DFT-PBEsol predicts that Nb4 P5 (I4/m, #87) has a V/N of 16.5 A^3/atom.
DFT-r2SCAN gives In5AlP6 (Pm) a calculated Eg of 1.38 eV.
SOGGA11 gives C10H6O6 (C2/c) (at 3 GPa) a CBM effective mass of 2.98 m_e.
DFT-PBEsol predicts that Co14 Fe1 Pt1 (Amm2, #38) has a V/N of 10.8 A^3/atom.
RPA@r2SCAN predicts that silver bismuth telluride (AgBiTe₂) (R3m, #160) (remark: doubtful: it includes the strain energy of another functional's geometry) has a ΔHf of 0.03 eV per atom.
optPBE-vdW gives SnTe (Pm-3m) a ΔHf of -0.06 eV per atom. Experiment gives SnTe (Fm-3m) a formation enthalpy of -60.67 kJ/mol, or -0.3144 eV/atom.
r2SCAN+D3(BJ) gives C₆H₈N₂O₂ (P2₁/c, #14) (4 GPa) a CBM effective mass of 2.25 m_e.
DFT-HSE06 predicts that Gd4BiSbS4 (P4/mmm) (remark: doubtful: it includes the strain energy of another functional's geometry) has a ΔHf of -1.41 eV per atom.
OFR2 gives Co2 La1 (Fd3̄m, #227) (non-spin-polarized) (remark: doubtful: it includes the strain energy of another functional's geometry) an energy difference ΔE relative to the calculation started from ferromagnetic (FM) order of 19.37 meV per Co atom.
DFT-PBEsol gives Ag2 Cd1 Cs2 Mg1 S4 (C222, #21) (keeping the Cs₂MgZnAg₂S₄ lattice) a strong-absorption edge at α = 10 × 10⁴ cm⁻¹ of 3.063 eV, a reflectivity at 589 nm of 20.37 %, an index of refraction at 589 nm of 2.645, an optical constant k at λ = 589 nm of 0.005, an index of refraction at 193 nm of 1.777 and an optical constant k at λ = 193 nm of 1.608.
DFT-HSE06 predicts that Cd1 Pb4 S5 (I4/mmm, #139) (keeping the CdPb₄Se₅ lattice) has a calculated Eg of 1.66 eV.
r2SCAN-L predicts that MoPd2 (Immm) has a calculated Eg of 0.00 eV.